## pristine RuAl(110), reacted Co(CO)3(NO) (split into C2CoNO3 (on Al and Ru) and CO (on Ru)), 1.00 nm⁻² coverage
r2SCAN on r2SCAN+rVV10 geometries results
remark: other products may be lower
surface work function in the presence of the adsorbate: 5.57 eV

## Al2O3 on GaAs(001) (As-term.), mean line of the regular O atoms inside the amorphous Al2O3 in a stack
HSE06 ΔSCF results
remark: one small model of the interface
O 1s BE referenced to the GaAs VBM (calibrated to a single experimental peak): 532.16 eV

## Ru(0001) clean surface, reaction RuO4 → RuO3* + O* (dissociative adsorption), 1.01 nm² supercell
rev-vdW-DF2//r2SCAN+rVV10 results
remark: not checked against measurements
ΔE_rxn from the separated reactants to the product, at the most favourable site found: -5.28 eV

## gaseous TaOCl2⁺, singlet, cation of: dichlorooxotantalum
ωB97X-D3(BJ) results
zero-point vibrational energy: 0.161 eV

## YAl3N4 in Cm, monoclinic, H in an interstitial position (H_i), alloy with an ordered atomic arrangement
DD-RSH-CAM results
remark: a lower state may be missing; this method missed its lab check
transition level (1-/1+) above Ev: 3.57 eV
transition level (1-/1+) below Ec: 0.69 eV

## aqueous conversion of [Hf(SO4)(OH)2(H2O)3] (distorted octahedral, singlet, ligand bound by 1 sulfuryl O) to [Hf(SO4)(OH)2(H2O)4] (dodecahedral, singlet, ligand bound by 2 sulfuryl O), balanced by liquid water; ligand, in any protonation state: sulfate
LC-ωPBE-D3(BJ)/SMD//B3LYP-D4 with no outer waters results
remark: not checked against measurements
standard Gibbs energy difference (products − reactants) at 25 °C: 22.8 kJ/mol

## amorphous Si3N4 with 4.3 NH2 and 4.3 NH per nm², reaction [C5H7O2]* + MoOF4 → F* + [C5H7O2]MoOF3 at a full inhibitor layer of acetylacetone (enol) (bound by Hacac + NH2* → C5H7O2* + NH3; 3.4 per nm²), less one molecule per cell,, 1.16 nm² cell, gas at 10 Pa
transition-state theory on optB88-vdW//r2SCAN+rVV10 results
remark: not checked against measurements; an unconfirmed saddle; its edge-sharing tetrahedra may be unusually reactive; one patch of a glass that a learned potential made; the slab has a lower form; with estimated vibrations
lg(r_net / s⁻¹) per site, competing pathways excluded, T = 250 °C: -10.8
lg(r_net / s⁻¹) per site, competing pathways excluded, T = 400 °C: -8.5
lg(r_net / s⁻¹) per site, competing pathways excluded, T = 550 °C: -7.0

## gas-phase EI fragmentation pathway CHFCl + e⁻ → CHCl + F⁺ + 2e⁻
B2GP-PLYP-D3(BJ)//ωB97X-D3(BJ) results
remark: not checked against measurements; a ground state's spin is unsure
0 K thermochemical threshold energy: 22.24 eV